First-principles data

SrRhZn [No. 62] / DFT-PBEsol / B0: 72 GPa
Sc2Pd2Sn [No. 127] / PET-OMat-S (machine-learned potential) / B0: 98 GPa
NaZnCdInS4 [No. 8] / DFT-r2SCAN / B0: 48 GPa
Sr2ScO3Cl [No. 129] / DFT-PBEsol / B0: 81 GPa
Ta2NiAl3 [No. 194] / DFT-PBEsol / B0: 180 GPa
WRhAl2 [Cmmm] / DFT-r2SCAN / B0: 206 GPa
BaHfAs2 [R-3m] / DFT-PBEsol / B0: 70 GPa
PbMn2Br6 [No. 12] / SevenNet-0+D3(BJ) (machine-learned potential) / B0: 20 GPa
BaSrNi2Pb6 [Amm2] / DFT-PBEsol / B0: 54 GPa
SrMg2InGe [No. 107] / DFT-PBEsol / B0: 44 GPa
Ra2TeH2 [I4/mmm] / vdW-DF2 / B0: 27 GPa
KTi3O6 [No. 11] / SevenNet-0 (machine-learned potential) / B0: 90 GPa
Sc5SnBi4 [No. 87] / DFT-PBEsol / B0: 65 GPa
ordered RuGe0.5Si0.5 [No. 225] / DFT-PBEsol / B0: 257 GPa
Zr3Ti2C4N [No. 44] / PET-OMat-S (machine-learned potential) / B0: 223 GPa
V3Te [No. 223] / WC / B0: 188 GPa